With MACE-MPA-0 (machine-learned potential), we obtain for Sr2RuPbO6 (space group P4/mmm, No. 123) an atomic volume of 14.3 A^3/atom.
Calculations on MnSe2O6 (space group P2_1/c, No. 14) (+3% uniaxial strain along [001], other dimensions held) with WC yield a maximum local spin moment of 2.623 μ_B.
Calculations on Hf3Zr2C2N3 (space group R3m, No. 160) (+1.6% biaxial strain in the (0001) plane) with PBE yield an atomic volume of 12.5 A^3/atom.
Calculations on Sr2Ir2O5 (space group P4/mmm, No. 123) with PBE yield a net magnetization of 0.16 Bohr magnetons per atom.